compound	system	method	remark	⟨φ⟩_2 − ⟨φ⟩_1 (layer averages of the electrostatic potential at the atoms, numbered from the lowest layer) [mV]	⟨φ⟩_3 − ⟨φ⟩_2 (layer averages of the electrostatic potential at the atoms, numbered from the lowest layer) [mV]	⟨φ⟩_4 − ⟨φ⟩_3 (layer averages of the electrostatic potential at the atoms, numbered from the lowest layer) [mV]
AbA/CaC/AbA/BaB-stacked 4-layer MoSe2	anion positions in capital letters, lowest atomic plane first	optB86b-vdW	not checked against measurements	58.1	-49.5	-10.5